Simulation summary

Mg3SbN (Pm-3m) / Boltzmann equation in r2SCAN+rVV10 / fractional contribution of intermode tunnelling to κ_ph at T = 300 K from the phonon Boltzmann equation in r2SCAN: 3.26 % / ratio of maximum to minimum directional lattice thermal conductivity at 300 K from the Boltzmann transport equation with the r2SCAN functional: 1.00 / minimum principal component of κ_ph(300 K) from the BTE at the r²SCAN level: 9.13 W/(m K) / mean fractional phonon linewidth at T = 300 K from r²SCAN Boltzmann transport calculations: 1.36 % / average lattice thermal conductivity at 300 K from the Boltzmann transport equation with r2SCAN: 9.13 W/(m K)